Simulation summary

Q: What does r2SCAN+rVV10 give for monolayer H-terminated Ge(111) (one H per top Ge atom) after adsorbing 2.4 HCl molecules per nm² (1.25 nm² cell) (remark: a rebuilt layer, which a real surface needn't reach; from a provisional projection)?
A: The mean Cl-Ge ICOHP (added Cl bonded to 1 Ge) is -5.94 eV and the mean Cl-Ge bond order ICOBI (added Cl bonded to 1 Ge) is 0.85.